a free-standing (101) film of 5 cation layers cut from tetragonal (P42/nmc) ZrO2, indexed on a 3.6 × 3.6 × 5.2 Å cell, at -1.5% biaxial strain, bare / r2SCAN+rVV10 (remark: not checked against measurements) / layer-averaged cation Bader charge (cation layer 1 from the surface, mean of top and bottom) 2.67 e / layer-averaged cation Bader charge (cation layer 2 from the surface, mean of top and bottom) 2.70 e / layer-averaged cation Bader charge (cation layer 3 from the surface, mean of top and bottom) 2.69 e
unsupported (010) nanosheet comprising 6 cationic layers of orthorhombic Pca21-HfO2, polar axis c, with 1 H2O taken up on each face per 26 Å² cell / r2SCAN+rVV10 (remark: not checked against measurements) / layer-averaged cation Bader charge (cation layer 1 from the surface, mean of top and bottom) 2.62 e / layer-averaged cation Bader charge (cation layer 2 from the surface, mean of top and bottom) 2.65 e / layer-averaged cation Bader charge (cation layer 3 from the surface, mean of top and bottom) 2.66 e
slab model of the monoclinic Hf0.5Zr0.5O2 (100) surface (P21/c, free-standing, 6 cation layers), Hf and Zr in alternate planes, with 2 × (O replaced by 2 F) on each face per 27 Å² cell / r2SCAN+rVV10 (remark: not checked against measurements) / layer-averaged cation Bader charge (cation layer 1 from the surface, mean of top and bottom) 2.76 e / layer-averaged cation Bader charge (cation layer 2 from the surface, mean of top and bottom) 2.68 e / layer-averaged cation Bader charge (cation layer 3 from the surface, mean of top and bottom) 2.67 e